DFT (r2SCAN) predicts that the (0001) face of ErIrSn (P-62m, #189) (outermost layer Ir2Sn3, subsurface Er3Ir) has a work function Φ of 4.6 eV. DFT (r2SCAN) gives the (111) face of Heusler Ni2NbGa (outermost layer Ni, subsurface Nb) a work function Φ of 4.7 eV.